Relaxed structures from a DFT study of these cases:
- bulk polar (Pca21) Hf0.5Zr0.5O2; ordered alloy, stress-free
- bulk rock-salt TiN; stress-free
- a shorted capacitor of polar (Pca21) Hf0.5Zr0.5O2 (001) between Ti-ended TiN(111) electrodes; 8 cation planes thick, ordered alloy, rock-salt TiN strained to fit the film, abrupt single-domain model

They can include metastable forms, forms that only their symmetry keeps from distorting, and reference structures, such as a clean host or a free molecule. Many lattices were held, and may come from another functional. Learned potentials proposed many of the starting structures, and made any amorphous part.

A periodic stack of film and electrode (24 Hf, 10 Mo, 30 N, 96 O, 30 Ti and 24 Zr atoms), relaxed in r2SCAN+rVV10 with its third lattice vector free:
214
Lattice="5.2453 0 0 0.0046 15.1053 0 -1.2658 4.8823 29.9878" pbc="T T T"
Hf 5.218 9.916 0.057
Zr 2.582 12.566 0.088
O 3.469 5.888 0.633
O 0.818 1.503 0.695
O 0.832 6.583 0.695
O 3.434 0.799 0.794
O 3.479 10.941 0.767
O 0.839 11.554 0.782
O 4.109 3.467 1.057
O 1.473 3.923 1.06
O 4.121 8.527 1.106
O 1.457 13.964 1.143
O 1.486 8.948 1.219
O 4.135 13.578 1.212
Hf 0.226 2.522 2.449
Zr 2.855 4.889 2.441
Hf 0.253 7.572 2.496
Zr 2.861 9.929 2.54
Hf 0.241 12.611 2.53
Zr 2.864 14.951 2.543
O 4.624 5.864 3.138
O 2.001 6.591 3.143
O 4.621 0.854 3.223
O 1.974 1.564 3.161
O 4.652 10.895 3.204
O 2.021 11.652 3.189
O 3.913 3.507 3.667
O 1.272 3.912 3.667
O 3.939 8.524 3.704
O 1.293 8.942 3.742
O 1.284 13.988 3.747
O 3.94 13.568 3.76
Zr 2.517 2.525 5.005
Hf -0.105 4.86 4.984
Zr 2.526 7.549 5.026
Hf -0.092 9.904 5.033
Hf -0.102 14.946 5.048
Zr 2.524 12.603 5.064
O 3.379 5.816 5.639
O 0.738 6.577 5.65
O 0.753 1.55 5.699
O 3.371 10.859 5.653
O 0.746 11.624 5.701
O 3.37 15.905 5.673
O 4.092 3.482 6.241
O 1.443 3.912 6.237
O 4.089 8.519 6.243
O 1.448 8.936 6.252
O 4.086 13.566 6.291
O 1.441 13.99 6.29
Hf 0.243 2.541 7.545
Zr 2.869 4.861 7.54
Hf 0.233 7.56 7.524
Zr 2.854 9.919 7.544
Hf 0.245 12.626 7.566
Zr 2.866 14.96 7.581
O 2.021 6.61 8.123
O 2.01 1.588 8.19
O 4.639 5.837 8.185
O 4.65 10.889 8.172
O 2.019 11.665 8.178
O 4.651 15.924 8.21
O 3.945 3.48 8.8
O 1.302 3.919 8.796
O 3.939 8.529 8.754
O 1.293 8.943 8.754
O 3.952 13.57 8.82
O 1.303 13.999 8.829
Zr 2.53 7.535 10.029
Hf -0.091 9.912 10.026
Zr 2.51 2.528 10.104
Hf -0.114 4.837 10.075
Zr 2.516 12.626 10.098
Hf -0.11 14.945 10.104
O 0.72 6.591 10.639
O 3.36 10.856 10.628
O 3.356 5.794 10.672
O 0.742 11.634 10.726
O 3.35 15.88 10.695
O 0.726 16.68 10.724
O 1.44 8.931 11.243
O 4.087 8.526 11.251
O 4.069 3.468 11.359
O 1.419 3.922 11.352
O 4.071 13.557 11.36
O 1.429 14.001 11.367
Hf 0.223 7.541 12.502
Zr 2.837 9.922 12.497
Hf 0.251 2.528 12.636
Zr 2.878 4.848 12.627
Hf 0.253 12.649 12.619
Zr 2.869 14.975 12.656
O 2.042 6.641 13.078
O 4.629 10.892 13.143
O 4.681 5.797 13.165
O 2.033 11.662 13.2
O -0.546 15.858 13.189
O 2.066 16.756 13.167
O 3.921 8.546 13.742
O 1.281 8.942 13.733
O 3.974 3.45 13.924
O 1.329 3.935 13.919
O 3.971 13.542 13.908
O 1.321 14.016 13.919
Zr 2.496 7.56 14.976
Hf -0.114 9.932 14.961
Hf -0.13 4.837 15.144
Zr 2.505 12.574 15.136
Zr 2.485 2.555 15.197
Hf -0.146 14.924 15.162
O 3.314 5.796 15.512
O 3.268 15.818 15.524
O 0.734 6.607 15.565
O 0.681 11.682 15.586
O 0.651 16.742 15.576
O 3.416 10.863 15.775
O 4.102 8.496 16.225
O 1.366 9.033 16.226
O 3.971 3.533 16.535
O 1.336 3.991 16.529
O 3.952 13.478 16.499
O 1.33 13.934 16.498
Hf 0.284 7.627 17.43
Zr 2.918 9.637 17.521
Zr 2.836 5.108 17.605
Hf 0.229 12.536 17.604
Zr 2.808 14.966 17.596
Hf 0.203 17.601 17.608
O 2.283 7.251 17.789
O -0.496 15.683 17.835
O -0.529 5.876 17.9
O 2.105 16.86 17.873
O 1.56 11.124 17.968
O 4.086 10.913 18.753
Mo 2.189 7.71 19.885
Mo -0.485 15.469 19.922
Mo -0.504 6.198 19.97
Mo -0.556 9.054 19.974
Mo 1.949 10.915 19.97
Mo 2.138 16.864 19.961
Mo 2.124 13.888 20.175
Mo 2.12 4.772 20.296
Mo -0.44 12.435 20.277
Mo -0.511 18.343 20.26
N 0.433 7.722 21.193
N 2.883 9.334 21.151
N 0.312 10.682 21.186
N 2.927 12.262 21.238
N 3.059 15.409 21.249
N 0.302 4.832 21.337
N 3.049 6.33 21.274
N 0.325 14.001 21.274
N 0.447 16.814 21.279
N 2.936 18.276 21.317
Ti 3.877 7.826 22.347
Ti 3.871 10.816 22.374
Ti 1.198 12.33 22.359
Ti 3.868 13.819 22.429
Ti 3.852 4.771 22.481
Ti 1.216 6.304 22.458
Ti 1.275 9.324 22.464
Ti 1.242 15.333 22.453
Ti 3.867 16.864 22.452
Ti 1.245 18.376 22.462
N -0.518 6.309 23.636
N 2.11 7.808 23.626
N -0.52 9.3 23.601
N 2.105 10.808 23.603
N -0.522 12.312 23.625
N 2.113 13.817 23.621
N -0.495 15.334 23.635
N 2.127 16.855 23.639
N 2.094 4.79 23.656
N -0.513 18.372 23.659
Ti 0.374 4.784 24.923
Ti 2.991 6.321 24.901
Ti 0.345 7.808 24.922
Ti 2.976 9.294 24.899
Ti 0.355 10.814 24.896
Ti 2.979 12.306 24.9
Ti 0.386 13.822 24.905
Ti 2.988 15.335 24.911
Ti 0.384 16.871 24.909
Ti 2.967 18.384 24.913
N 1.268 15.337 26.04
N 3.893 16.844 26.048
N 3.815 4.8 26.1
N 1.213 6.303 26.097
N 3.884 7.825 26.109
N 1.26 9.294 26.134
N 3.836 10.819 26.094
N 1.229 12.308 26.1
N 3.851 13.798 26.099
N 1.214 18.364 26.083
Ti -0.451 15.321 27.132
Ti 2.136 16.834 27.123
Ti 2.004 4.773 27.211
Ti -0.591 6.301 27.219
Ti 2.154 7.745 27.188
Ti -0.494 9.351 27.167
Ti 2.115 10.81 27.217
Ti -0.49 12.31 27.237
Ti 2.076 13.841 27.213
Ti -0.535 18.374 27.16
O 3.066 15.384 28.295
O 0.443 16.875 28.31
O 2.971 6.166 28.447
O 0.181 4.712 28.47
O 2.869 18.411 28.527
O 0.181 13.894 28.563
Hf 3.84 19.887 29.942
Zr 1.295 7.333 29.974
Hf 3.915 9.831 29.971
Zr 1.259 12.416 29.959

A periodic stack of film and electrode (24 Hf, 10 Mo, 30 N, 96 O, 30 Ti and 24 Zr atoms), relaxed in r2SCAN+rVV10 with its third lattice vector free:
214
Lattice="5.2453 0 0 0.0046 15.1053 0 -1.6438 -4.1103 29.9104" pbc="T T T"
O 3.513 1.06 0.661
O 3.444 6.06 0.71
O 0.824 6.681 0.68
O 0.852 11.714 0.721
O 3.477 11.06 0.808
O 0.874 1.683 0.882
O 1.527 14.145 1.042
O 4.09 3.643 1.125
O 4.096 8.693 1.139
O 1.427 9.132 1.079
O 4.168 13.753 1.053
O 1.452 4.071 1.181
Zr 2.837 0.064 2.38
Zr 2.829 5.084 2.431
Hf 0.204 7.744 2.4
Zr 2.833 10.084 2.446
Hf 0.209 12.756 2.389
Hf 0.229 2.744 2.494
O 4.571 1.072 3.217
O 4.604 6.09 3.212
O 1.964 6.761 3.182
O 1.936 11.762 3.204
O 1.96 1.7 3.254
O 4.571 11.152 3.259
O 3.867 13.803 3.649
O 1.228 14.137 3.64
O 3.89 3.727 3.706
O 1.262 4.091 3.738
O 3.897 8.742 3.706
O 1.23 9.096 3.685
Hf -0.106 0.027 4.934
Zr 2.522 12.774 4.931
Zr 2.526 2.71 4.991
Hf -0.111 5.072 4.977
Zr 2.516 7.745 4.963
Hf -0.104 10.101 4.966
O 3.412 1.027 5.728
O 0.764 1.684 5.75
O 3.389 6.063 5.713
O 3.4 11.1 5.721
O 0.769 6.729 5.752
O 0.782 11.753 5.753
O 4.108 3.708 6.247
O 4.108 8.741 6.249
O 1.47 9.108 6.24
O 4.12 13.77 6.221
O 1.475 14.138 6.21
O 1.459 4.07 6.255
Zr 2.843 0.032 7.485
Hf 0.22 2.715 7.506
Zr 2.835 5.072 7.504
Hf 0.231 7.772 7.497
Zr 2.848 10.126 7.498
Hf 0.236 12.798 7.488
O 1.97 1.721 8.239
O 4.572 1.064 8.296
O 4.592 6.111 8.269
O 1.962 6.762 8.268
O 4.605 11.134 8.273
O 1.978 11.807 8.252
O 1.254 -0.943 8.775
O 3.896 3.724 8.763
O 1.258 4.082 8.772
O 3.909 8.763 8.785
O 1.266 9.125 8.787
O 3.905 13.786 8.78
Hf -0.129 0.025 10.045
Zr 2.534 2.681 10.033
Hf -0.091 5.079 10.006
Zr 2.537 7.764 10.033
Hf -0.098 10.109 10.03
Zr 2.52 12.806 10.043
O 0.74 1.712 10.755
O 3.426 6.099 10.79
O 3.415 11.111 10.798
O 0.787 11.763 10.793
O 3.42 1.051 10.874
O 0.803 6.719 10.851
O 4.085 -1.326 11.346
O 1.446 -0.954 11.32
O 4.108 3.738 11.254
O 1.467 4.075 11.294
O 4.139 8.748 11.335
O 1.493 9.112 11.333
Hf 0.204 2.746 12.515
Zr 2.851 5.08 12.535
Hf 0.279 7.776 12.578
Zr 2.89 10.118 12.581
Hf 0.237 12.779 12.556
Zr 2.817 -0.01 12.679
O 1.884 1.725 13.171
O 1.993 11.794 13.342
O -0.635 6.135 13.39
O 1.976 6.728 13.416
O -0.598 11.079 13.362
O 4.457 1.22 13.576
O 3.944 3.75 13.734
O 1.177 -0.945 13.829
O 1.324 4.04 13.822
O 3.977 -1.449 13.866
O 3.992 8.716 13.885
O 1.369 9.13 13.89
Zr 2.626 2.487 14.941
Hf -0.031 5.018 15.031
Hf -0.091 10.059 15.117
Zr 2.452 12.909 15.101
Hf -0.392 -0.002 15.177
Zr 2.562 7.767 15.159
O 1.015 1.398 15.978
O 3.84 11.416 16.031
O 3.953 3.881 16.147
O 1.272 6.324 16.088
O 3.905 6.402 16.123
O 1.194 11.434 16.079
O 1.009 -1.201 16.33
O 1.342 3.791 16.349
O 1.255 8.897 16.417
O 3.924 8.911 16.406
O 3.78 1.417 16.471
O 3.743 -1.23 16.585
Zr 2.271 0.193 17.23
Hf -0.074 2.77 17.425
Zr 2.615 5.12 17.408
Hf -0.003 7.501 17.366
Hf -0.112 12.462 17.415
Zr 2.595 10.212 17.529
O 0.883 1.422 18.7
O 3.457 3.097 18.68
O 0.805 10.86 18.668
O 3.465 12.114 18.697
O 0.764 -1.423 18.871
O 3.357 0.086 18.963
Ti -0.972 4.631 19.936
Ti 1.741 3.131 19.981
Ti 1.637 6.175 19.958
Ti -1.012 7.64 20.041
Ti 1.586 9.232 20.032
Ti -0.935 10.656 19.995
Ti -0.988 -1.398 20.132
Ti -0.995 1.587 20.089
Ti 1.68 12.171 20.082
Ti 1.592 0.099 20.154
N -0.074 3.119 21.103
N 2.518 4.641 21.106
N -0.105 6.146 21.065
N 2.469 7.683 21.057
N -0.14 9.161 21.119
N 2.512 -1.414 21.213
N -0.125 0.091 21.234
N 2.516 1.611 21.18
N 2.532 10.679 21.168
N -0.093 12.185 21.166
Ti 3.382 6.141 22.245
Ti 3.386 3.142 22.324
Ti 0.734 4.645 22.288
Ti 0.76 7.636 22.291
Ti 3.365 9.164 22.282
Ti 3.4 -2.928 22.394
Ti 0.788 -1.413 22.394
Ti 3.409 0.093 22.377
Ti 0.759 1.625 22.355
Ti 0.732 10.667 22.354
N 1.634 6.136 23.537
N -0.999 7.641 23.54
N 1.638 -2.923 23.637
N 1.644 0.108 23.64
N -0.97 1.636 23.612
N 1.646 3.135 23.58
N -0.978 4.644 23.561
N 1.643 9.163 23.56
N -0.976 10.669 23.605
N -0.987 -1.417 23.654
Ti 2.554 4.659 24.727
Ti 2.539 7.63 24.705
Ti -0.086 -2.899 24.849
Ti -0.133 0.079 24.822
Ti 2.515 1.601 24.782
Ti -0.169 6.119 24.802
Ti -0.13 9.189 24.754
Ti 2.533 10.699 24.775
Ti -0.071 3.101 24.861
Ti 2.509 -1.414 24.979
N 0.728 7.639 25.808
N 3.397 9.069 25.924
N 0.851 10.621 25.947
N 3.454 -3.073 26.045
N 3.43 0.24 26.049
N 0.898 1.487 25.981
N 3.354 3.22 25.955
N 0.795 4.75 25.957
N 3.232 6.182 25.98
N 0.61 -1.361 26.063
Mo 1.653 -2.826 27.111
Mo -0.767 1.934 27.116
Mo 1.426 3.162 27.107
Mo 1.547 9.014 27.14
Mo -1.313 -1.415 27.231
Mo -0.926 4.759 27.191
Mo -0.875 7.587 27.173
Mo -0.794 10.338 27.193
Mo 1.748 -0.063 27.276
Mo 1.335 6.323 27.314
O 2.667 1.732 28.187
O 2.548 10.601 28.231
O -0.2 -2.953 28.391
O -0.242 0.069 28.446
O 2.338 4.732 28.422
O 2.594 7.612 28.469
Zr 0.873 -1.462 29.815
Zr 0.868 3.625 29.816
Hf 3.513 6.014 29.786
Zr 0.906 8.528 29.787
Hf -1.609 -4.015 29.887
Hf 3.491 0.911 29.872
